* silicon-I, P<sub>Si</sub>, 1.85% P: DFT (PBEsol) cell length a 5.428 Å, average distance from the dopant site to its 4 nearest neighbors 2.350 Å, relative variation of the volume per atom -0.422 %
* CIn<sub>2</sub>Te (space group No. 160), (11-20)-oriented surface, 8.0 Å film: DFT (PBE) computed E<sub>g</sub> 0.63 eV
* GaSbTi (space group No. 43), (100)-oriented surface, 5.3 Å film: DFT (PBEsol) E<sub>vac</sub> − E<sub>F</sub> 4.46 eV
* AsGaIn<sub>2</sub>P<sub>2</sub> (space group No. 8): PBE+D3(BJ) CBM effective mass 0.04 m_e
* P, Sb substituting for P in a sheet, 3.12% Sb: revTPSS (remark: doubtful) CBM depth below vacuum 4.36 eV
* Ca4Bi2O (space group I4/mmm), (100) surface, 11.7 Å film: DFT (PBEsol) average nearest-neighbour interatomic distance 2.669 Å, extent of the slab's atomic coordinates along the surface normal 9.799 Å, min. internuclear distance 2.273 Å
* B2NP (space group R3m), (11-20) surface, 7.2 Å film: hybrid DFT (HSE06) computed E<sub>g</sub>^dir 1.766 eV
* AgCuO (space group No. 95), (100)-oriented surface, 8.8 Å film: optB88-vdW surface energy 0.98 J m-2
* CrSi2 (space group P6422), (0001) surface, 12.7 Å film: PW91 (remark: doubtful: it includes the strain energy of another functional's geometry) surface energy 1.82 J m-2
* beta-molybdenum ditelluride, two-dimensional structure, 1 layer: PBE+D3(BJ) average nearest-neighbour interatomic distance 2.732 Å, vertical distance between the top and bottom atoms 4.145 Å, cell length a 3.384 Å, b-axis lattice constant 6.336 Å
* ordered K<sub>3</sub>AuSi<sub>1.5</sub>Ge<sub>2.5</sub> (space group No. 6): DFT (PBEsol) direction-averaged hole mass m<sub>h</sub> (harmonic mean) 0.497 m_e, energy relative to the composition-weighted average of K<sub>3</sub>AuGe<sub>4</sub> and K<sub>3</sub>AuSi<sub>4</sub> in their Pmmn forms 4.861 meV per atom
* palladium diarsenide, thin film exposing the (001) face, about 9 Å thick: rVV10 mean density of states in a window of roughly ±0.2 eV centred on E<sub>F</sub> 0.457 states/eV per atom
* zinc-blende MgSe (space group F-43m), I substituting for Se, 1 in 16: LAK computed widest gap in the density of states around E<sub>F</sub> 3.619 eV, computed electronic gap between occupied and empty levels 0.000 eV; vs experimental value: undoped MgSe (zinc blende, F-43m): band gap 4.05 eV (300 K)
* ordered Mg<sub>0.5</sub>Zn<sub>0.5</sub>SnO<sub>3</sub> (space group No. 146): SevenNet-0 (machine-learned potential) mean atomic volume 11.8 Å³/atom
* Al<sub>2</sub>InO<sub>6</sub>Y (space group No. 44): DFT (PBEsol) ΔE<sub>f</sub> -3.00 eV atom⁻¹
* F<sub>2</sub>LuSe<sub>2</sub>Y (space group No. 166): DFT (PBE) elastic constant C<sub>13</sub> 34.24 GPa, elastic constant C<sub>33</sub> 148.1 GPa, elastic constant C<sub>44</sub> 19.71 GPa, Hill-averaged Poisson ratio 0.304, polycrystalline longitudinal sound velocity 4.244 km/s, transverse sound velocity v<sub>t</sub> of the polycrystalline aggregate 2.253 km/s